First-principles data

* Janus SnSSe (space group P3m1, trigonal), two-dimensional crystal, 2 layers: LDA cleaving energy 0.19 J/m²
* α-SnSe, two-dimensional crystal, 4 layers: rev-vdW-DF2 (remark: doubtful) cleaving energy 0.45 J/m²
* In2SeS (space group P-3m1), sheet, 3 layers: PBE+D3(BJ) cleaving energy 0.31 J/m²
* TiSn2SSe5 (space group Cm), sheet, 2 layers: PBE+D3(BJ) cleaving energy 0.42 J/m²
* MoTe2 (space group P21/m), sheet, 1 layer: LDA cleaving energy 0.33 J/m²
* TiMoSe4 (space group Pmma, orthorhombic), two-dimensional crystal, 2 layers: PBE+D3(BJ) cleaving energy 0.58 J/m²
* BAs (space group Fmm2, orthorhombic), two-dimensional crystal, 3 layers: rVV10 cleaving energy 0.35 J/m²
* MoSeTe (space group Pmn21), sheet, 4 layers: r²SCAN+D3(BJ) cleaving energy 0.38 J/m²
* MgAl2S4 (space group R-3m), sheet, 2 layers: SevenNet-0+D3(BJ) (machine-learned potential) cleaving energy 0.29 J/m²
* AgPb4O4Cl (space group P4/n, tetragonal), two-dimensional crystal, 1 layer: rev-vdW-DF2 cleaving energy 0.46 J/m²
* HfSSe (space group Cm, monoclinic), two-dimensional crystal, 2 layers: r²SCAN+D3(BJ) cleaving energy 0.34 J/m²
* BiSbTe3 (space group P2/m, monoclinic), two-dimensional crystal, 1 layer: r²SCAN+rVV10+SOC (remark: doubtful: it includes the strain energy of another functional's geometry) cleaving energy 0.30 J/m²
* Ta2PdS6 (space group C2/m, monoclinic), two-dimensional crystal, 1 layer: PBE+D3(BJ) cleaving energy 0.51 J/m²
* ordered Mg0.5Cd0.5Cl2 (space group P2/c, monoclinic), two-dimensional crystal, 2 layers: PBE+D3(BJ) cleaving energy 0.20 J/m²
* TaTi2Se6 (space group C2/m), sheet, 2 layers: rVV10 cleaving energy 0.46 J/m²
* alpha-ZrNBr, two-dimensional crystal, 3 layers: LDA cleaving energy 0.15 J/m²
* Sb2Te3 (space group Pnma, orthorhombic), two-dimensional crystal, 2 layers: PBE+D3(BJ) cleaving energy 0.55 J/m²
* ScSbSTe2 (space group R3m), sheet, 1 layer: LDA cleaving energy 0.53 J/m²
* alpha-TiCl3, two-dimensional crystal, 1 layer: PBE+D3(BJ) cleaving energy 0.23 J/m²
* ordered Sn0.5Ge0.5S (space group Pmc21, orthorhombic), two-dimensional crystal, 2 layers: rVV10 cleaving energy 0.59 J/m²
* PbF4 (space group I4/mmm, tetragonal), two-dimensional crystal, 2 layers: r²SCAN+D3(BJ) cleaving energy 0.39 J/m²
* GaS (space group P63mc, hexagonal), two-dimensional crystal, 3 layers: SevenNet-l3i5+D3(BJ) (machine-learned potential) cleaving energy 0.30 J/m²
* Sn2PtS3Se3 (space group Cm, monoclinic), two-dimensional crystal, 1 layer: r²SCAN+rVV10 cleaving energy 0.29 J/m²
* ordered Ga0.5Al0.5Te (space group P3m1, trigonal), two-dimensional crystal, 1 layer: PBE+D3(BJ) cleaving energy 0.30 J/m²
* ordered Hf0.5Zr0.5SSe (space group P2/m, monoclinic), two-dimensional crystal, 1 layer: PET-MAD-S 1.6+D3(BJ) (machine-learned potential) cleaving energy 0.34 J/m²
* Bi4Sb2Te9 (space group C2/m), sheet, 2 layers: PET-OMat-S+D3(BJ) (machine-learned potential) cleaving energy 0.40 J/m²
* SnCuO2 (space group P4mm, tetragonal), two-dimensional crystal, 2 layers: PBE+D3(BJ) cleaving energy 0.39 J/m²
* As4P3I3 (space group Cm), sheet, 4 layers: PET-OMat-S+D3(BJ) (machine-learned potential) cleaving energy 0.40 J/m²
* PdSeO3 (space group P21/m), sheet, 2 layers: rev-vdW-DF2 cleaving energy 0.41 J/m²
* 2H-WS2 (space group P63/mmc), sheet, 3 layers: rev-vdW-DF2 cleaving energy 0.38 J/m²
* Sc2Ge2S5 (space group P-3m1, trigonal), two-dimensional crystal, 2 layers: rev-vdW-DF2 cleaving energy 0.29 J/m²
* Hf3S5Se (space group Cm, monoclinic), two-dimensional crystal, 1 layer: PBE+D3(BJ) cleaving energy 0.39 J/m²